First-principles data

Task: estimate the r2SCAN result for CrRh2Au (space group P4/mmm).
Answer: mean Bader basin volume (Cr) 9.8 Å³, mean Bader basin volume (Rh) 15.7 Å³ and mean Bader basin volume (Au) 16.9 Å³